DFT results

We ran LDA on SnSi3C6 [R3m] (on the lattice of GeSi3C6) and found that its density of states N(E) averaged over approximately E_F ± 0.2 eV is 0.241 states/eV per atom.

When InNi2Sb [Immm] is calculated with PW91, the density of states N(E) averaged over approximately E_F ± 0.2 eV is 0.558 states/eV per atom and the average Fermi velocity is 4.851 10⁵ m/s.

When RuSi2 [Fm-3m] (on the lattice of CoSi2) is calculated with rVV10, the density of states N(E) averaged over approximately E_F ± 0.2 eV is 0.619 states/eV per atom.

We ran PBE on BiFeO3 [R3m] (on the lattice of BiRuO3) (remark: doubtful) and found that its density of states N(E) averaged over approximately E_F ± 0.2 eV is 0.656 states/eV per atom and its electron spin polarization in an energy window around E_F is -58.35 %.

We ran r2SCAN on Mo3NbN4 [P-3m1] and found that its density of states N(E) averaged over approximately E_F ± 0.2 eV is 0.446 states/eV per atom.

We ran PBEsol on NiPdPtSi [Pmc2_1] and found that its density of states N(E) averaged over approximately E_F ± 0.2 eV is 0.558 states/eV per atom.

We ran r2SCAN on NiRu [P4/mmm] (on the lattice of NiFe) and found that its density of states N(E) averaged over approximately E_F ± 0.2 eV is 1.077 states/eV per atom, its average Fermi velocity is 4.520 10⁵ m/s, its Voigt–Reuss–Hill shear modulus is 162.6 GPa, its VRH-averaged elastic modulus E is 430.0 GPa, its C11 is 582.3 GPa and its C12 is 306.6 GPa.

We ran PBE on L10 PdZn [P4/mmm] and found that its density of states N(E) averaged over approximately E_F ± 0.2 eV is 0.225 states/eV per atom and its average Fermi velocity is 10.49 10⁵ m/s.

When CuBe3 [C2/m] (ε_biax = -3% in the (010) plane, all other strains zero) is calculated with LDA, the density of states N(E) averaged over approximately E_F ± 0.2 eV is 0.144 states/eV per atom, the E_strained − E_unstrained is 17.03 meV atom⁻¹ and the mean in-plane normal stress in the tension-positive convention is -11.41 GPa.

We ran PW91 on HfTi2Si3 [Cmmm] and found that its density of states N(E) averaged over approximately E_F ± 0.2 eV is 0.522 states/eV per atom.

When Sn2Li2C3 [R3m] (biaxially strained by +0.8% in the (0001) plane) is calculated with PBEsol, the density of states N(E) averaged over approximately E_F ± 0.2 eV is 0.338 states/eV per atom, the E_strained − E_unstrained is 0.987 meV atom⁻¹ and the mean in-plane normal stress in the tension-positive convention is 1.587 GPa.

When Si2CGe [Pmn21] is calculated with GFN1-xTB (tight binding) (remark: doubtful: it relaxed to a cell whose proportions differ from the given one's by over 8%), the density of states N(E) averaged over approximately E_F ± 0.2 eV is 0.071 states/eV per atom.

When Ta2WMo2 [Fmmm] (-0.8% uniaxial strain along [001]) is calculated with SCAN, the density of states N(E) averaged over approximately E_F ± 0.2 eV is 0.522 states/eV per atom.

When Ni3Cu3Al2 [R-3m] (on the lattice of Ni3Cu3Sn2) is calculated with PBE, the density of states N(E) averaged over approximately E_F ± 0.2 eV is 0.566 states/eV per atom.

When Pb3Ca2Ge3 [P-4m2] is calculated with PBEsol, the density of states N(E) averaged over approximately E_F ± 0.2 eV is 0.358 states/eV per atom.

When SnPbAg2S4 [C2/m] is calculated with r2SCAN, the density of states N(E) averaged over approximately E_F ± 0.2 eV is 0.193 states/eV per atom.

When GeSnC2 [R3m] is calculated with LDA, the density of states N(E) averaged over approximately E_F ± 0.2 eV is 0.172 states/eV per atom and the average Fermi velocity is 4.666 10⁵ m/s.

When ReSSe [P6_3mc] (P = 3 GPa) is calculated with LDA, the density of states N(E) averaged over approximately E_F ± 0.2 eV is 0.714 states/eV per atom.

When L12 Co3Nb [Pm-3m] (P = 7.5 GPa) is calculated with RPBE, the density of states N(E) averaged over approximately E_F ± 0.2 eV is 1.046 states/eV per atom and the average Fermi velocity is 2.498 10⁵ m/s.

When MgPb3 [Pm-3m] is calculated with PBEsol (remark: doubtful), the density of states N(E) averaged over approximately E_F ± 0.2 eV is 0.323 states/eV per atom.

We ran PBEsol on Ti2NiPt3Si2 [Pm] and found that its density of states N(E) averaged over approximately E_F ± 0.2 eV is 0.679 states/eV per atom.

We ran SCAN on Al2TeS [Fmmm] and found that its density of states N(E) averaged over approximately E_F ± 0.2 eV is 0.108 states/eV per atom.

When Pt6FeMn [P4/mmm] ([110] axis strained uniaxially by +1.5%) is calculated with PBEsol, the density of states N(E) averaged over approximately E_F ± 0.2 eV is 0.827 states/eV per atom, the electron spin polarization in an energy window around E_F is -5.60 %, the largest on-site spin moment is 3.724 Bohr magnetons, the E_strained − E_unstrained is 2.693 meV atom⁻¹ and the uniaxial normal stress (compression negative) is 3.906 GPa.

When CsCl-type TiRu is calculated with WC, the density of states N(E) averaged over approximately E_F ± 0.2 eV is 0.272 states/eV per atom and the average Fermi velocity is 6.329 10⁵ m/s.